Compound  Symmetry  System  Method  Remark  Result  lab value
TiN (titanium nitride)  Fm$\bar{3}$m, #225  at the lattice parameters of InN  r2SCAN  -  density of states within about 0.2 eV of the Fermi level 0.641 states/eV per atom; mean Fermi velocity 5.105 10⁵ m/s; shear modulus (Hill average) 60.20 GPa; Young's modulus (Hill average) 136.9 GPa; elastic constant C11 87.42 GPa; elastic constant C12 50.70 GPa  unstrained TiN (cubic, Fm-3m): shear modulus = 192 GPa, Young's modulus = 370 GPa
Zr$_2$TiPtSi$_4$ (zirconium titanium platinum silicide)  Pm, #6  (001)-plane biaxial strain: -3%, cell clamped out of plane  PBEsol  doubtful: the average over energy may be far from the value at the Fermi level itself, and can even change the other way  density of states within about 0.2 eV of the Fermi level 0.498 states/eV per atom  -
delta2-MoN  -  (0001)-plane biaxial strain: -0.5%  LDA  -  density of states within about 0.2 eV of the Fermi level 0.457 states/eV per atom; mean Fermi velocity 7.085 10⁵ m/s  -
LiHgSn intermetallic  P6$_3$/mmc, #194  -  r²SCAN+SOC  doubtful  density of states within about 0.2 eV of the Fermi level 0.398 states/eV per atom  -
TiVO$_4$ (titanium vanadium oxide)  Cmmm, #65  -  PBEsol  -  density of states within about 0.2 eV of the Fermi level 0.483 states/eV per atom; spin polarisation near the Fermi level 98.91 %; largest spin moment on one atom 0.759 μB  -
fluorite-type CoSi$_2$  Fm$\bar{3}$m, #225  -  PBE  -  density of states within about 0.2 eV of the Fermi level 0.350 states/eV per atom; mean Fermi velocity 7.410 10⁵ m/s  -
As1 B4 Ga1 P4  R3m, #160  -  PBEsol  -  density of states within about 0.2 eV of the Fermi level 0.092 states/eV per atom  -
S7 Se1 Sn2 Ti2  -  two-dimensional structure  MS2  -  density of states within about 0.2 eV of the Fermi level 0.109 states/eV per atom  -
MoAs (molybdenum arsenide)  I4$_1$md, #109  -  MS2  -  density of states within about 0.2 eV of the Fermi level 0.644 states/eV per atom; mean Fermi velocity 3.667 10⁵ m/s  -
Sr$_2$TiNbO$_6$ (strontium titanium niobium oxide)  P4/mmm, #123  -1.2% uniaxial deformation along [001]  PBE  -  density of states within about 0.2 eV of the Fermi level 0.190 states/eV per atom  -
MoVS3Se  P3m1  +1.5% uniaxial strain along [1-100]  optB88-vdW  -  density of states within about 0.2 eV of the Fermi level 0.259 states/eV per atom; spin polarisation near the Fermi level -34.46 %; largest spin moment on one atom 0.763 μB  -
CrB-type CaSi  Cmcm  -3% uniaxial strain along [010]  r2SCAN  -  density of states within about 0.2 eV of the Fermi level 0.336 states/eV per atom; mean Fermi velocity 3.733 10⁵ m/s  -